First-principles data

When an isolated 3.21 nm thick (001) slab of Al3Ti in I4/mmm (D0₂₂ structure, 15 atomic layers, Al-terminated on both faces, 300 K, current along [010]) is calculated with DFT-r2SCAN (remark: not checked against measurements), the ballistic conductance per width is 16.2 G₀/nm, the ballistic conductance per cross-sectional area is 0.390 ×10¹⁵ S/m², the ratio to the bulk's ballistic conductance per area is 0.708 and the ratio to the bulk's conductivity (at the same constant relaxation time) is 0.600.
We ran PBEsol on rescaled r2SCAN geometries on an isolated 1.05 nm thick (10-11) slab of Re in P6_3/mmc (10-atomic-layer slab, Re termination on both sides, each cut 0.35 Å above the adjacent layer, 300 K, current ∥ [11-2-3]) (remark: not checked against measurements) and found that its ballistic conductance per width is 8.95 G₀/nm, its ballistic conductance per cross-sectional area is 0.661 ×10¹⁵ S/m², its ratio to the bulk's ballistic conductance per area is 0.464 and its ratio to the bulk's conductivity (at the same constant relaxation time) is 0.203.